First-principles data

Calculations on LaLiS2 (I-4m2, #119) with HSE yield a formation energy of -2.03 eV/atom.

With GGA-PBE, we obtain for rhombohedral NiF3 (R-3c) a volume of 11.4 Å³/atom.

With r²SCAN+rVV10, we obtain for Mg3SSeTe (P2_1, #4) a theoretical band gap of 3.29 eV.

With HSE, we obtain for CsCuSe4W (I-4, #82) a theoretical least direct gap of 2.39 eV.